1. amorphous SiO$_2$ surface with an OH density of 4.1 nm⁻², reaction O-H* + Mo(PhEt)2 → O-Mo(PhEt)(PhEt·H)* (Mo(PhEt)2 = bis(ethylbenzene)molybdenum) at a full inhibitor layer of (dimethylamino)trimethylsilane (bound by SiMe3(NMe2) + H* → SiC3H9* + C2H7N; 2.8 per nm²), 10 Pa gas pressure, 1.45 nm² cell: transition-state theory on r2SCAN+rVV10 (remark: not checked against measurements; a spectator ligand has slipped on or left its metal; an unconfirmed saddle; one patch of a glass that a learned potential made; the slab has a lower form; with estimated vibrations) Arrhenius activation energy of the reaction from the adsorbed state at 250 °C 3.57 eV, log10 of the frequency factor for reaction of the adsorbed molecule in s⁻¹ at 250 °C 12.7, log10 of the first-order rate constant for reaction of the adsorbed species, in s⁻¹, at 250 °C -21.6, base-10 logarithm of the reverse rate coefficient in s⁻¹ at 250 °C 9.6, log₁₀ of the forward reaction rate per surface site (s⁻¹) at 250 °C, back reaction ignored -30.1
2. Ru (0001), bare, reaction TiCl4 → TiCl4* (between the inhibitors) at a full inhibitor layer of bis(dimethylamino)dimethylsilane (bound by SiMe2(NMe2)2 → SiC6H17N2* + ½ H2; 1.9 per nm²), 10 Pa gas pressure, 1.57 nm² cell: transition-state theory on rev-vdW-DF2//r2SCAN+rVV10 (remark: not checked against measurements; from a constrained structure, not a true saddle; the adsorbed precursor is ionized, so this holds only at about one per cell; the inhibitors move aside, over an unknown barrier; the top may be a constrained point on the way into the layer; with estimated vibrations) Arrhenius activation energy of the reaction from the adsorbed state at 250 °C 0.42 eV, log10 of the first-order rate constant for reaction of the adsorbed species, in s⁻¹, at 250 °C 9.0
3. amorphous HfO$_2$ surface with an OH density of 6.7 nm⁻², reaction [C6H13S]* + HfCp(NMe2)3 → NMe2* + [C6H13S]Hf(C5H5)(NMe2)2 (HfCp(NMe2)3 = (cyclopentadienyl)tris(dimethylamido)hafnium) at a full inhibitor layer of hexanethiol (bound by HexSH + OH* → C6H13S* + H2O; 4.2 per nm²), 10 Pa gas pressure, 1.19 nm² cell: transition-state theory on ωB97M-V//r2SCAN+rVV10 (remark: not checked against measurements; a higher saddle may lie on the way; from a constrained structure, not a true saddle; one patch of a glass that a learned potential made; with estimated vibrations) Arrhenius activation energy of the reaction from the adsorbed state at 250 °C 2.62 eV, log10 of the first-order rate constant for reaction of the adsorbed species, in s⁻¹, at 250 °C -17.1, log10 of the reactive sticking coefficient at 250 °C -29.5
4. W (110), bare, reaction HfCp2Cl2 → Hf(C5H5)2Cl* + Cl* (HfCp2Cl2 = dichlorobis(cyclopentadienyl)hafnium) at a full inhibitor layer of acetylacetone (enol) (bound by Hacac → C5H7O2* + ½ H2; 2.7 per nm²), 10 Pa gas pressure, 1.48 nm² cell: transition-state theory on rev-vdW-DF2//r2SCAN+rVV10 (remark: not checked against measurements; other bonds change too; the inhibitors move aside, over an unknown barrier; with estimated vibrations) Arrhenius activation energy of the reaction from the adsorbed state at 250 °C 0.55 eV, log10 of the first-order rate constant for reaction of the adsorbed species, in s⁻¹, at 250 °C 6.7, log₁₀ of the forward reaction rate per surface site (s⁻¹) at 250 °C, back reaction ignored -3.6